According to G0W0@ωB97X-D3(BJ)//ωB97X-D3(BJ), gaseous WO2H2 (name: dihydridodioxotungsten) (remark: not checked against measurements) has an IE of occupied level 1, numbered from the top with degenerate levels merged of 12.0 eV, an IE of occupied level 2, numbered from the top with degenerate levels merged of 12.2 eV, an IE of occupied level 3, numbered from the top with degenerate levels merged of 13.5 eV, an IE of occupied level 4, numbered from the top with degenerate levels merged of 13.8 eV, an IE of occupied level 5, numbered from the top with degenerate levels merged of 14.0 eV and an IE of occupied level 6, numbered from the top with degenerate levels merged of 14.1 eV.

According to G0W0@ωB97X-D3(BJ)//ωB97X-D3(BJ), gaseous SiF3(OCH2CF3) (name: trifluoro(2,2,2-trifluoroethoxy)silane) has an IE of occupied level 1, numbered from the top with degenerate levels merged of 12.9 eV, an IE of occupied level 2, numbered from the top with degenerate levels merged of 13.6 eV, an IE of occupied level 3, numbered from the top with degenerate levels merged of 15.6 eV, an IE of occupied level 4, numbered from the top with degenerate levels merged of 15.9 eV, an IE of occupied level 5, numbered from the top with degenerate levels merged of 16.1 eV and an IE of occupied level 6, numbered from the top with degenerate levels merged of 16.5 eV.

At the G0W0@ωB97X-D3(BJ)//ωB97X-D3(BJ) level, gaseous Hf(OH)4 (name: tetrahydroxohafnium) (remark: not checked against measurements) shows an IE of occupied level 1, numbered from the top with degenerate levels merged of 11.3 eV, an IE of occupied level 2, numbered from the top with degenerate levels merged of 11.9 eV, an IE of occupied level 3, numbered from the top with degenerate levels merged of 12.5 eV, an IE of occupied level 4, numbered from the top with degenerate levels merged of 16.6 eV, an IE of occupied level 5, numbered from the top with degenerate levels merged of 17.1 eV and an IE of occupied level 6, numbered from the top with degenerate levels merged of 30.0 eV.

At the G0W0@ωB97X-D3(BJ)//ωB97X-D3(BJ) level, gaseous Ni(CO)4 (name: tetracarbonylnickel) (remark: not checked against measurements) shows an IE of occupied level 1, numbered from the top with degenerate levels merged of 8.6 eV, an IE of occupied level 2, numbered from the top with degenerate levels merged of 9.5 eV, an IE of occupied level 3, numbered from the top with degenerate levels merged of 15.0 eV, an IE of occupied level 4, numbered from the top with degenerate levels merged of 16.3 eV, an IE of occupied level 5, numbered from the top with degenerate levels merged of 16.8 eV and an IE of occupied level 6, numbered from the top with degenerate levels merged of 19.2 eV.

At the G0W0@ωB97X-D3(BJ)//ωB97X-D3(BJ) level, gaseous OsO2F (name: fluorodioxoosmium) (remark: not checked against measurements) shows an IE of occupied level 1, numbered from the top with degenerate levels merged of 10.4 eV, an IE of occupied level 2, numbered from the top with degenerate levels merged of 10.6 eV, an IE of occupied level 3, numbered from the top with degenerate levels merged of 11.0 eV, an IE of occupied level 4, numbered from the top with degenerate levels merged of 13.2 eV, an IE of occupied level 5, numbered from the top with degenerate levels merged of 13.9 eV and an IE of occupied level 6, numbered from the top with degenerate levels merged of 14.1 eV.

According to G0W0@ωB97X-D3(BJ)//ωB97X-D3(BJ), gaseous ZrI3 (name: zirconium triiodide) (remark: not checked against measurements) has an IE of occupied level 1, numbered from the top with degenerate levels merged of 7.9 eV, an IE of occupied level 2, numbered from the top with degenerate levels merged of 9.9 eV, an IE of occupied level 3, numbered from the top with degenerate levels merged of 10.4 eV, an IE of occupied level 4, numbered from the top with degenerate levels merged of 11.2 eV, an IE of occupied level 5, numbered from the top with degenerate levels merged of 11.8 eV and an IE of occupied level 6, numbered from the top with degenerate levels merged of 20.9 eV.

According to G0W0@ωB97X-D3(BJ)//ωB97X-D3(BJ), gaseous Rh(SiH3)(CO)3 (name: tricarbonyl(silyl)rhodium) (remark: not checked against measurements) has an IE of occupied level 1, numbered from the top with degenerate levels merged of 8.5 eV, an IE of occupied level 2, numbered from the top with degenerate levels merged of 9.4 eV, an IE of occupied level 3, numbered from the top with degenerate levels merged of 9.6 eV, an IE of occupied level 4, numbered from the top with degenerate levels merged of 9.7 eV, an IE of occupied level 5, numbered from the top with degenerate levels merged of 10.5 eV and an IE of occupied level 6, numbered from the top with degenerate levels merged of 12.0 eV.

According to G0W0@ωB97X-D3(BJ)//ωB97X-D3(BJ), gaseous Se(NH2)(OiPr) (name: amido(isopropoxo)selenium) has an IE of occupied level 1, numbered from the top with degenerate levels merged of 8.7 eV, an IE of occupied level 2, numbered from the top with degenerate levels merged of 10.2 eV, an IE of occupied level 3, numbered from the top with degenerate levels merged of 10.7 eV, an IE of occupied level 4, numbered from the top with degenerate levels merged of 11.8 eV, an IE of occupied level 5, numbered from the top with degenerate levels merged of 12.8 eV and an IE of occupied level 6, numbered from the top with degenerate levels merged of 13.1 eV.

At the G0W0@ωB97X-D3(BJ)//ωB97X-D3(BJ) level, gaseous Mo(OMe)3 (name: trimethoxomolybdenum) (remark: not checked against measurements) shows an IE of occupied level 1, numbered from the top with degenerate levels merged of 7.8 eV, an IE of occupied level 2, numbered from the top with degenerate levels merged of 8.1 eV, an IE of occupied level 3, numbered from the top with degenerate levels merged of 10.2 eV, an IE of occupied level 4, numbered from the top with degenerate levels merged of 10.4 eV, an IE of occupied level 5, numbered from the top with degenerate levels merged of 10.7 eV and an IE of occupied level 6, numbered from the top with degenerate levels merged of 11.4 eV.

According to G0W0@ωB97X-D3(BJ)//ωB97X-D3(BJ), gaseous MoMe5 (name: pentamethylmolybdenum) (remark: not checked against measurements) has an IE of occupied level 1, numbered from the top with degenerate levels merged of 7.3 eV, an IE of occupied level 2, numbered from the top with degenerate levels merged of 9.4 eV, an IE of occupied level 3, numbered from the top with degenerate levels merged of 10.0 eV, an IE of occupied level 4, numbered from the top with degenerate levels merged of 10.4 eV, an IE of occupied level 5, numbered from the top with degenerate levels merged of 10.8 eV and an IE of occupied level 6, numbered from the top with degenerate levels merged of 12.4 eV.

According to G0W0@ωB97X-D3(BJ)//ωB97X-D3(BJ), gaseous BMe(NEtMe) (name: (ethylmethylamido)(methyl)boron) (remark: not checked against measurements) has an IE of occupied level 1, numbered from the top with degenerate levels merged of 7.2 eV, an IE of occupied level 2, numbered from the top with degenerate levels merged of 9.6 eV, an IE of occupied level 3, numbered from the top with degenerate levels merged of 12.3 eV, an IE of occupied level 4, numbered from the top with degenerate levels merged of 12.6 eV, an IE of occupied level 5, numbered from the top with degenerate levels merged of 13.4 eV and an IE of occupied level 6, numbered from the top with degenerate levels merged of 13.7 eV.

According to G0W0@ωB97X-D3(BJ)//ωB97X-D3(BJ), gaseous BCl2(NC4H8) (name: dichloro(pyrrolidino)borane) has an IE of occupied level 1, numbered from the top with degenerate levels merged of 9.6 eV, an IE of occupied level 2, numbered from the top with degenerate levels merged of 11.2 eV, an IE of occupied level 3, numbered from the top with degenerate levels merged of 11.6 eV, an IE of occupied level 4, numbered from the top with degenerate levels merged of 11.9 eV, an IE of occupied level 5, numbered from the top with degenerate levels merged of 12.5 eV and an IE of occupied level 6, numbered from the top with degenerate levels merged of 12.7 eV.

According to G0W0@ωB97X-D3(BJ)//ωB97X-D3(BJ), gaseous GaMeI2 (name: diiodo(methyl)gallium) has an IE of occupied level 1, numbered from the top with degenerate levels merged of 9.6 eV.

At the G0W0@ωB97X-D3(BJ)//ωB97X-D3(BJ) level, gaseous Ti(NEt2) (name: (diethylamido)titanium) (remark: not checked against measurements; a ground state's spin is unsure) shows an IE of occupied level 1, numbered from the top with degenerate levels merged of 6.0 eV, an IE of occupied level 2, numbered from the top with degenerate levels merged of 6.4 eV, an IE of occupied level 3, numbered from the top with degenerate levels merged of 6.8 eV, an IE of occupied level 4, numbered from the top with degenerate levels merged of 7.8 eV, an IE of occupied level 5, numbered from the top with degenerate levels merged of 10.6 eV and an IE of occupied level 6, numbered from the top with degenerate levels merged of 11.9 eV.

At the G0W0@ωB97X-D3(BJ)//ωB97X-D3(BJ) level, gaseous IrBr2 (name: iridium dibromide) (remark: not checked against measurements) shows an IE of occupied level 1, numbered from the top with degenerate levels merged of 9.6 eV, an IE of occupied level 2, numbered from the top with degenerate levels merged of 10.0 eV, an IE of occupied level 3, numbered from the top with degenerate levels merged of 10.4 eV, an IE of occupied level 4, numbered from the top with degenerate levels merged of 10.8 eV, an IE of occupied level 5, numbered from the top with degenerate levels merged of 11.0 eV and an IE of occupied level 6, numbered from the top with degenerate levels merged of 11.7 eV.

At the G0W0@ωB97X-D3(BJ)//ωB97X-D3(BJ) level, gaseous MoSCl (name: chlorosulfidomolybdenum) (remark: not checked against measurements) shows an IE of occupied level 1, numbered from the top with degenerate levels merged of 8.7 eV, an IE of occupied level 2, numbered from the top with degenerate levels merged of 9.7 eV, an IE of occupied level 3, numbered from the top with degenerate levels merged of 10.5 eV, an IE of occupied level 4, numbered from the top with degenerate levels merged of 10.8 eV, an IE of occupied level 5, numbered from the top with degenerate levels merged of 10.8 eV and an IE of occupied level 6, numbered from the top with degenerate levels merged of 11.0 eV.

At the G0W0@ωB97X-D3(BJ)//ωB97X-D3(BJ) level, gaseous CuCl(PF3) (name: chloro(trifluorophosphine)copper) (remark: not checked against measurements) shows an IE of occupied level 1, numbered from the top with degenerate levels merged of 10.1 eV, an IE of occupied level 2, numbered from the top with degenerate levels merged of 10.5 eV, an IE of occupied level 3, numbered from the top with degenerate levels merged of 11.5 eV, an IE of occupied level 4, numbered from the top with degenerate levels merged of 11.9 eV, an IE of occupied level 5, numbered from the top with degenerate levels merged of 12.0 eV and an IE of occupied level 6, numbered from the top with degenerate levels merged of 15.1 eV.

According to G0W0@ωB97X-D3(BJ)//ωB97X-D3(BJ), gaseous Ta(CF3)F4 (name: tetrafluoro(trifluoromethyl)tantalum) (remark: not checked against measurements) has an IE of occupied level 1, numbered from the top with degenerate levels merged of 12.2 eV, an IE of occupied level 2, numbered from the top with degenerate levels merged of 15.7 eV, an IE of occupied level 3, numbered from the top with degenerate levels merged of 16.1 eV, an IE of occupied level 4, numbered from the top with degenerate levels merged of 16.5 eV, an IE of occupied level 5, numbered from the top with degenerate levels merged of 16.9 eV and an IE of occupied level 6, numbered from the top with degenerate levels merged of 17.3 eV.

According to G0W0@ωB97X-D3(BJ)//ωB97X-D3(BJ), gaseous PI (name: phosphorus monoiodide) (remark: not checked against measurements) has an IE of occupied level 1, numbered from the top with degenerate levels merged of 9.0 eV, an IE of occupied level 2, numbered from the top with degenerate levels merged of 10.6 eV, an IE of occupied level 3, numbered from the top with degenerate levels merged of 11.4 eV, an IE of occupied level 4, numbered from the top with degenerate levels merged of 11.5 eV, an IE of occupied level 5, numbered from the top with degenerate levels merged of 12.0 eV and an IE of occupied level 6, numbered from the top with degenerate levels merged of 16.7 eV.

At the G0W0@ωB97X-D3(BJ)//ωB97X-D3(BJ) level, gaseous AlH (name: aluminium monohydride) shows an IE of occupied level 1, numbered from the top with degenerate levels merged of 8.3 eV.

At the G0W0@ωB97X-D3(BJ)//ωB97X-D3(BJ) level, gaseous YF2 (name: yttrium difluoride) (remark: not checked against measurements) shows an IE of occupied level 1, numbered from the top with degenerate levels merged of 6.6 eV, an IE of occupied level 2, numbered from the top with degenerate levels merged of 13.9 eV, an IE of occupied level 3, numbered from the top with degenerate levels merged of 14.1 eV, an IE of occupied level 4, numbered from the top with degenerate levels merged of 14.6 eV, an IE of occupied level 5, numbered from the top with degenerate levels merged of 31.8 eV and an IE of occupied level 6, numbered from the top with degenerate levels merged of 32.8 eV.

At the G0W0@ωB97X-D3(BJ)//ωB97X-D3(BJ) level, gaseous WCl5(NCO) (name: pentachloro(isocyanato)tungsten) (remark: not checked against measurements) shows an IE of occupied level 1, numbered from the top with degenerate levels merged of 11.1 eV, an IE of occupied level 2, numbered from the top with degenerate levels merged of 11.1 eV, an IE of occupied level 3, numbered from the top with degenerate levels merged of 11.7 eV, an IE of occupied level 4, numbered from the top with degenerate levels merged of 11.9 eV, an IE of occupied level 5, numbered from the top with degenerate levels merged of 12.0 eV and an IE of occupied level 6, numbered from the top with degenerate levels merged of 13.4 eV.

According to G0W0@ωB97X-D3(BJ)//ωB97X-D3(BJ), gaseous WCl5(OSiMe3) (name: pentachloro(trimethylsiloxo)tungsten) (remark: not checked against measurements) has an IE of occupied level 1, numbered from the top with degenerate levels merged of 10.7 eV, an IE of occupied level 2, numbered from the top with degenerate levels merged of 11.3 eV, an IE of occupied level 3, numbered from the top with degenerate levels merged of 11.5 eV, an IE of occupied level 4, numbered from the top with degenerate levels merged of 11.5 eV, an IE of occupied level 5, numbered from the top with degenerate levels merged of 12.2 eV and an IE of occupied level 6, numbered from the top with degenerate levels merged of 13.2 eV.

According to G0W0@ωB97X-D3(BJ)//ωB97X-D3(BJ), gaseous IrOCl3 (name: trichlorooxoiridium) (remark: not checked against measurements) has an IE of occupied level 1, numbered from the top with degenerate levels merged of 10.2 eV, an IE of occupied level 2, numbered from the top with degenerate levels merged of 12.1 eV, an IE of occupied level 3, numbered from the top with degenerate levels merged of 13.2 eV, an IE of occupied level 4, numbered from the top with degenerate levels merged of 13.4 eV, an IE of occupied level 5, numbered from the top with degenerate levels merged of 14.7 eV and an IE of occupied level 6, numbered from the top with degenerate levels merged of 14.8 eV.